Computed values

Si dangling bond bonded to two O atoms and one Si atom near the interface between SiO2 and Si(001) in model 2, 0.9 Å into the amorphous SiO2 from interface 1, total charge 0, reaction: Si• + HCl → Si-Cl + H; r2SCAN + harmonic transition-state theory (remark: one path at one site in one model; a route with other bond changes is lower; only H's modes are counted; no tunnelling; not checked against measurements); ratio of forward rate constants for H and D, k_f(H)/k_f(D), at 125 °C: 4.3; ratio of forward rate constants for H and D, k_f(H)/k_f(D), at 400 °C: 2.4; reverse H/D kinetic isotope effect at 125 °C: 1.4; reverse H/D kinetic isotope effect at 400 °C: 1.4
an O vacancy near the interface of Al2O3 on cation-terminated In0.5Ga0.5As(001), 0.1 Å into the In0.5Ga0.5As from interface 1, the upper cation-terminated (001) face of In0.5Ga0.5As against Al2O3, total charge 0, reaction: the O vacancy + H2 → 2 H on its cations; r2SCAN + harmonic transition-state theory (remark: one path at one site in one model; an end point may not be fully relaxed; only H's modes are counted; no tunnelling; not checked against measurements); ratio of forward rate constants for H and D, k_f(H)/k_f(D), at 125 °C: 3.0; ratio of forward rate constants for H and D, k_f(H)/k_f(D), at 400 °C: 2.4